{"formula": "intermetallic CaMg2Cu4", "sg": "I4/mmm, no. 139", "case": "(100) facet, 6.6 Å thick film", "xc": "SG4", "remark": "doubtful", "DOS within ~0.2 eV of EF [states/eV per atom]": 0.504}
{"formula": "gallium aluminum nitride (Ga5AlN6)", "sg": "C222, no. 21", "case": "neutral Ga vacancy (site 2 of 3), pure-element reservoirs, 24-atom supercell", "xc": "r²SCAN", "remark": "doubtful: the cell isn't fully relaxed", "E_form [eV]": 7.3}